Calculated properties

Mg4STe3 (R3m)
functional: GGA-PBEsol
average volume per atom: 30.4 A^3/atom

AlB2P2Sb (P3m1, #156)
functional: HISS
average volume per atom: 16.5 A^3/atom

Br3Cl3Cs2InNa (Fmm2, #42)
functional: MACE-MPA-0 (machine-learned potential)
average volume per atom: 33.9 A^3/atom

InHSe (P-1)
functional: HSE06+D3(BJ)
average volume per atom: 23.2 A^3/atom